DFT results

Calculations on Ga4Ti2Lu in I4/mmm (uniaxial strain ∥ [001]: +2.4%) with GGA-PBEsol yield a minimum optical phonon frequency ω_min at the Γ point (imaginary modes negative) of 71.18 cm^-1.

Calculations on ZrTeHBr in R3m with rVV10 yield a minimum optical phonon frequency ω_min at the Γ point (imaginary modes negative) of 100.8 cm^-1.

Calculations on SBr in Aea2 (under 6 GPa pressure) with LDA (remark: doubtful: it relaxed to a cell whose proportions differ from the given one's by over 8%) yield a minimum optical phonon frequency ω_min at the Γ point (imaginary modes negative) of 53.96 cm^-1.

With GGA-PBEsol, we obtain for ZnSiPSb in Cc (-0.75% biaxial strain parallel to (001)) a minimum optical phonon frequency ω_min at the Γ point (imaginary modes negative) of 67.70 cm^-1.

Calculations on Al2SrTe4 in P4/nbm with PET-OMAD-S (machine-learned potential) yield a minimum optical phonon frequency ω_min at the Γ point (imaginary modes negative) of 40.03 cm^-1.

Calculations on AlIn5Sb6 in Pmm2 with GGA-PBEsol yield a minimum optical phonon frequency ω_min at the Γ point (imaginary modes negative) of 31.79 cm^-1, a mean phonon thermal conductivity κph at a temperature of 300 K of 8.451 W m⁻¹ K⁻¹ and an average κL at 300 K (isotopically pure) of 8.488 W m⁻¹ K⁻¹.

Calculations on 2H-NbSe2 in P63/mmc with rVV10 yield a minimum optical phonon frequency ω_min at the Γ point (imaginary modes negative) of 16.26 cm^-1.

Calculations on SnSr4Te5 in R-3m with GGA-PBEsol yield a minimum optical phonon frequency ω_min at the Γ point (imaginary modes negative) of 38.00 cm^-1.

Calculations on Na2CsNbO4 in I-42m with r2SCAN+D3(BJ) yield a minimum optical phonon frequency ω_min at the Γ point (imaginary modes negative) of 91.84 cm^-1, a mean electronic dielectric constant ε∞ of 2.861, a direction-averaged n(0) of 1.691 and a refractive index difference ne − no of 0.018.

With PET-OMAD-S (machine-learned potential), we obtain for Ba2NCl in R-3m a minimum optical phonon frequency ω_min at the Γ point (imaginary modes negative) of 63.84 cm^-1.

Calculations on B4N2PAs in P3m1 (under 3 GPa pressure) with PET-OMat-S (machine-learned potential) yield a minimum optical phonon frequency ω_min at the Γ point (imaginary modes negative) of 131.0 cm^-1.

With HISS, we obtain for TaPd2In in P4/mmm a minimum optical phonon frequency ω_min at the Γ point (imaginary modes negative) of 102.6 cm^-1.

With GGA-PBEsol, we obtain for NaKCsAs in P-3m1 (cell parameters taken from CsKNaP) (remark: doubtful: it relaxed to a cell whose proportions differ from the given one's by over 8%) a minimum optical phonon frequency ω_min at the Γ point (imaginary modes negative) of 41.11 cm^-1.

Calculations on ordered In0.25Ga0.75As in P3m1 with GGA-PBEsol yield a minimum optical phonon frequency ω_min at the Γ point (imaginary modes negative) of 38.72 cm^-1, a mean phonon thermal conductivity κph at a temperature of 300 K of 15.77 W m⁻¹ K⁻¹, a phonon thermal conductivity κph in the plane normal to c at 300 K of 17.25 W m⁻¹ K⁻¹, a κph ∥ c at 300 K of 12.81 W m⁻¹ K⁻¹ and an average κL at 300 K (isotopically pure) of 15.91 W m⁻¹ K⁻¹.

With rVV10, we obtain for PdSnTe3S in Cm a minimum optical phonon frequency ω_min at the Γ point (imaginary modes negative) of 33.23 cm^-1.

Calculations on hexagonal gadolinium sesquioxide ([1-100]–[0001] shear strain: +3.38%) with rigid-ion Morse (force field) yield a minimum optical phonon frequency ω_min at the Γ point (imaginary modes negative) of 87.40 cm^-1.